{"compound": "pristine W(110)", "system": "reaction Mo(cht)(CO)3 → Mo(cht)(CO)2* + CO* (Mo(cht)(CO)3 = tricarbonyl(cycloheptatriene)molybdenum) at a full inhibitor layer of 3-hexyne (bound by hexyne → C6H9* + ½ H2; 3.4 per nm²), 1.48 nm² supercell", "method": "r²SCAN+rVV10", "remark": "an unconfirmed saddle", "atoms-in-molecules (AIM) charge of the reacting W atom at the transition state [e]": 0.31, "atoms-in-molecules (AIM) charge of the reacting Mo atom at the transition state [e]": 1.29, "atoms-in-molecules (AIM) charge of the reacting C atom at the transition state [e]": 1.16}
{"compound": "unmodified (001) face of monoclinic-phase WO3", "system": "etch step HCl(g) → Cl (on 1 W) + H (on 1 O) (HCl splitting its H-Cl bond, starting over W and O), 1.08 nm² surface cell", "method": "r²SCAN+rVV10", "atomic charge of the reacting W atom at the transition state from Bader analysis [e]": 3.13, "atomic charge of the reacting O atom at the transition state from Bader analysis [e]": -1.10, "atomic charge of the reacting Cl atom at the transition state from Bader analysis [e]": -0.50, "atomic charge of the reacting H atom at the transition state from Bader analysis [e]": 0.51}